Computed values

| compound | symmetry | theory | result | experiment |
|---|---|---|---|---|
| KIr$_2$Sb$_2$ | I4/mmm | r2SCAN | ρ 8.73 g cm⁻³; energy relative to the most stable decomposition products 5 meV/atom; cohesive energy 4.40 eV per atom; Fermi-level density of states 0.32 per eV per atom | - |
| PaSe$_2$Cl | P2$_1$/m | optB86b-vdW | ρ 6.97 g cm⁻³; energy relative to the most stable decomposition products 7 meV/atom | - |
| FeOF | Pmn21 | r2SCAN+U | ρ 4.55 g cm⁻³ | FeOF (rutile, P42/mnm): density = 4.56 g/cm³ (X-ray density, X-ray cell) |
| Cs$_2$Rh$_3$Te$_4$ | Fmmm | PBE | ρ 5.85 g cm⁻³; energy relative to the most stable decomposition products 83 meV/atom; cohesive energy 3.62 eV per atom; Fermi-level density of states 0.35 per eV per atom | - |
| PdPt$_2$I$_6$ | P$\bar{1}$ | r2SCAN+rVV10 | ρ 7.17 g cm⁻³; cohesive energy 3.00 eV per atom | - |
| Mn4FeOs | Cmmm | r2SCAN | ρ 9.65 g cm⁻³; cohesive energy 4.29 eV per atom; Fermi-level density of states 0.54 per eV per atom | - |
| SrPt$_5$Te | P4/mmm | r2SCAN | ρ 14.85 g cm⁻³; energy relative to the most stable decomposition products 444 meV/atom; cohesive energy 4.81 eV per atom; Fermi-level density of states 0.42 per eV per atom | - |
| orthorhombic YF3 | Pnma | r2SCAN | ρ 5.06 g cm⁻³; energy relative to the most stable decomposition products -1051 meV/atom; cohesive energy 6.18 eV per atom | density = 5.069 g/cm³ (orthorhombic YF3 type, X-ray density, X-ray diffraction), cohesive energy = 6.14 eV per atom (heats of formation) |
| SrSiOS$_2$ | Cm | r2SCAN | ρ 2.68 g cm⁻³; energy relative to the most stable decomposition products 49 meV/atom; cohesive energy 5.17 eV per atom | - |
| NaCu$_3$S$_3$ | P$\bar{6}$m2 | PBEsol | ρ 4.43 g cm⁻³; Fermi-level density of states 0.65 per eV per atom | - |
| VCr2P3 | P63/mmc | r2SCAN | ρ 4.81 g cm⁻³; energy relative to the most stable decomposition products 2 meV/atom; cohesive energy 4.32 eV per atom; Fermi-level density of states 0.20 per eV per atom | - |
| Li$_2$Cu$_2$GeO$_5$ | C2 | r2SCAN | ρ 4.60 g cm⁻³; energy relative to the most stable decomposition products 156 meV/atom; cohesive energy 4.33 eV per atom | - |
| K2Mn2V9O17 | P21/m | r2SCAN+U | ρ 4.16 g cm⁻³; energy relative to the most stable decomposition products 29 meV/atom | - |
| Cs$_3$ScSb$_2$ | Ibam | r2SCAN | ρ 3.94 g cm⁻³; energy relative to the most stable decomposition products -57 meV/atom; cohesive energy 2.65 eV per atom | - |
| Ca$_2$LaBr$_6$ | P2$_1$/m | r2SCAN+rVV10 | ρ 3.90 g cm⁻³; energy relative to the most stable decomposition products 27 meV/atom; cohesive energy 4.15 eV per atom | - |
| GdBO$_2$F$_2$ | Cmcm | PBE | ρ 4.98 g cm⁻³; energy relative to the most stable decomposition products 158 meV/atom; cohesive energy 6.23 eV per atom | - |
| Li5Mn3O8 | F222 | r2SCAN+U | ρ 4.06 g cm⁻³; Fermi-level density of states 0.054 per eV per atom | - |
| CuPt-ordered InAlP$_2$ | - | r2SCAN | ρ 3.67 g cm⁻³; energy relative to the most stable decomposition products 29 meV/atom; cohesive energy 3.72 eV per atom | - |
| LiTiCl$_3$ | R3c | r2SCAN+U+rVV10 | ρ 2.64 g cm⁻³; energy relative to the most stable decomposition products 25 meV/atom | - |
| C5H3NCl4 | P1 | r2SCAN+D4 | ρ 1.66 g cm⁻³; energy relative to the most stable decomposition products 262 meV/atom | - |
| FeTe | Amm2 | r2SCAN | ρ 7.06 g cm⁻³; energy relative to the most stable decomposition products 192 meV/atom; Fermi-level density of states 0.65 per eV per atom | FeTe (P4/nmm): density = 6.8 g/cm³ |
| TaRhB | Cmcm | r2SCAN | ρ 13.38 g cm⁻³; cohesive energy 7.20 eV per atom; Fermi-level density of states 0.624 per eV per atom | - |
| Ba$_2$CaReO$_6$ | Fm$\bar{3}$m | PBE | ρ 6.62 g cm⁻³; energy relative to the most stable decomposition products -59 meV/atom; cohesive energy 5.76 eV per atom; Fermi-level density of states 0.43 per eV per atom | - |
| Sr2ZrTiO6 | P21/c | r2SCAN | ρ 5.28 g cm⁻³; energy relative to the most stable decomposition products 13 meV/atom; cohesive energy 6.61 eV per atom | - |
| Na2HfO3 | C2/m | PBE | ρ 5.94 g cm⁻³; energy relative to the most stable decomposition products -125 meV/atom; cohesive energy 5.58 eV per atom | - |
| Cs$_4$Na$_2$Se$_3$ | C2/m | PBE | ρ 3.78 g cm⁻³; energy relative to the most stable decomposition products 38 meV/atom; cohesive energy 2.49 eV per atom | - |
| SrLa$_2$O$_4$ | I$\bar{4}$2d | r2SCAN | ρ 6.64 g cm⁻³; energy relative to the most stable decomposition products 66 meV/atom; cohesive energy 6.42 eV per atom | - |
| PtSeI | P2$_1$/m | r2SCAN+D4 | ρ 7.68 g cm⁻³ | - |
| KCuSn3 | I4mm | PBE | ρ 5.59 g cm⁻³; energy relative to the most stable decomposition products 10 meV/atom; cohesive energy 2.92 eV per atom; Fermi-level density of states 0.38 per eV per atom | - |
| gallium oxychloride | Pca2$_1$ | r2SCAN+D4 | ρ 3.40 g cm⁻³; energy relative to the most stable decomposition products 1 meV/atom | - |
| Fe$_2$As$_2$O$_7$ | C2 | r2SCAN+U | ρ 4.61 g cm⁻³; energy relative to the most stable decomposition products 20 meV/atom | - |
| strontium metavanadate | I4/mmm | r2SCAN+rVV10 | ρ 4.13 g cm⁻³; energy relative to the most stable decomposition products 216 meV/atom; cohesive energy 5.86 eV per atom | - |